DFT results

## an O vacancy near the interface of SiO2 on the polar faces of 4H-SiC, 3.8 Å into the amorphous SiO2 from interface 2, the C face, (000-1), of 4H-SiC against SiO2, at a site bonded to 2 Si
HSE results
remark: one site in one model; this method missed its lab check
isotropic 29Si hyperfine parameter at the most spin-polarized atom in charge state +1: -1201.7 MHz

## Si_2O≡Si dangling bond near the interface in Si(001)/SiO2/Hf0.5Zr0.5O2, 0.6 Å into the Si from interface 1, the upper (001) face of Si against SiO2
HSE results
remark: one site in one model; this method missed its lab check
isotropic 29Si hyperfine parameter at the most spin-polarized atom in charge state 0: -463.3 MHz

## interstitial hydrogen near the interfaces of Si3N4 with the two polar faces of GaN, 2.5 Å into the amorphous Si3N4 from interface 2, the N face, (000-1), of GaN against Si3N4, bonded to 1 N at charge +1, bonded to 1 Si at charge -1
HSE results
remark: one site in one model; the H stays a proton, with its electrons on the stack's own atoms; this method missed its lab check
isotropic 29Si hyperfine parameter at the most spin-polarized atom in charge state 0: -1005.5 MHz

## SiO2/Si0.75Ge0.25(110) interface with the Si0.75Ge0.25 strained to Si, Si dangling bond (backed by three Si, a centre of the Pb family) near the interface, 1.0 Å into the Si0.75Ge0.25 from interface 1
HSE results
remark: one site in one model; this method missed its lab check
isotropic 29Si hyperfine parameter at the most spin-polarized atom in charge state 0: -248.7 MHz

## silicon vacancy close to the Si(001)/Si4O5N2 interface, 5.0 Å into the Si from interface 2, at a site bonded to 4 Si
HSE results
remark: one site in one model; the defect moves or rebonds away from this site; this method missed its lab check
isotropic 29Si hyperfine parameter at the most spin-polarized atom in charge state -1: -499.6 MHz

## an N vacancy near the interface of Si3N4 on Si(001), 0.3 Å into the amorphous Si3N4 from interface 1, at a site bonded to 3 Si
HSE results
remark: one site in one model; the carrier is trapped on other atoms nearby; the defect moves or rebonds away from this site; this method missed its lab check
isotropic 29Si hyperfine parameter at the most spin-polarized atom in charge state 0: -763.3 MHz

## O vacancy near the SiO2/GaN interface, polar faces of GaN, 4.4 Å into the amorphous SiO2 from interface 1, the Ga face, (0001), of GaN against SiO2, at a site bonded to 2 Si
HSE results
remark: one site in one model; this method missed its lab check
isotropic 29Si hyperfine parameter at the most spin-polarized atom in charge state +1: -1044.8 MHz

## an O vacancy near the interface of amorphous Al2O3 on amorphous SiO2, 5.9 Å into the amorphous SiO2 from interface 2, at a site bonded to 2 Si
HSE results
remark: one site in one model; this method missed its lab check
isotropic 29Si hyperfine parameter at the most spin-polarized atom in charge state +1: -1139.3 MHz

## interface-adjacent O vacancy for o-Hf0.5Zr0.5O2(100) on a-SiO2, 4.6 Å into the amorphous SiO2 from interface 2, at a site bonded to 2 Si
HSE results
remark: one site in one model; this method missed its lab check
isotropic 29Si hyperfine parameter at the most spin-polarized atom in charge state +1: -1189.1 MHz

## nitrided SiO2 on Si(110), Si dangling bond (backed by three Si, a centre of the Pb family) near the interface, 0.8 Å into the Si from interface 1
HSE results
remark: one site in one model; this method missed its lab check
isotropic 29Si hyperfine parameter at the most spin-polarized atom in charge state 0: -258.7 MHz

## an N vacancy near the interface of SiO2 on Si3N4, 6.2 Å into the amorphous Si3N4 from interface 2, at a site bonded to 3 Si
HSE results
remark: one site in one model; this method missed its lab check
isotropic 29Si hyperfine parameter at the most spin-polarized atom in charge state 0: -1067.1 MHz

## H interstitial near the interfaces of a HfO2/SiO2/Si(001) gate stack, 0.7 Å into the Si from interface 1, the upper (001) face of Si against SiO2, bonded to 2 Si at charge +1, bonded to 1 Si at charge -1
HSE results
remark: one site in one model; this method missed its lab check
isotropic 29Si hyperfine parameter at the most spin-polarized atom in charge state 0: -171.9 MHz

## interstitial H near the interface of pseudomorphic Si on Si0.75Ge0.25(001), 8.2 Å into the Si0.75Ge0.25 from interface 1, bonded to 2 Si at charge +1, bonded to 1 Si at charge -1
HSE results
remark: one site in one model; this method missed its lab check
isotropic 29Si hyperfine parameter at the most spin-polarized atom in charge state 0: -119.4 MHz